Computed values

Q: What does HSE give for the point defect W$_{\mathrm{Si}}$ in 4H-silicon carbide in P6$_{3}$mc, hexagonal (4H polytype, charge 0, spin 1, on the quasi-cubic site of Si, about C3v symmetry, nucleus: Si with 4 C at 1.87 to 1.89 Å, 3.13 Å from the atom with the most spin, mean of 6 alike) (remark: the isotropic part lacks core polarization)?
A: The A$_{iso}$(²⁹Si) is -28.0 MHz and the anisotropic part b of the silicon-29 hyperfine interaction (where A∥ = a + 2b) is -1.62 MHz.

Q: What does HSE give for interstitial Sc in diamond cubic Si in Fd-3m (charge +2, spin 1/2, about C3v symmetry, nucleus: Si with 4 Si at 2.35 to 2.36 Å, 4.55 Å from the atom with the most spin, mean of 3 alike) (remark: rough, as it's sensitive to the k-mesh; the isotropic part lacks core polarization)?
A: The A$_{iso}$(²⁹Si) is -9.91 MHz and the anisotropic part b of the silicon-29 hyperfine interaction (where A∥ = a + 2b) is -0.34 MHz.